DFT results

ordered InSb0.25As0.75 [P-43m]; HSEsol (remark: doubtful: it includes the strain energy of another functional's geometry); ΔH_mix relative to InSb (F-43m) and InAs (F-43m): 15.50 meV/atom
ordered InSb0.5As0.5 [P-4m2]; PBE (remark: doubtful: it includes the strain energy of another functional's geometry); ΔH_mix relative to InSb (F-43m) and InAs (F-43m): 21.35 meV/atom